compound & space group & functional & colour CIELAB (L*) & colour CIELAB (a*) & colour CIELAB (b*) & colour CIELAB (C*) \\
\hline
ScZrNiRu & Pmmm & r²SCAN & 73 & 3 & -1 & 3 \\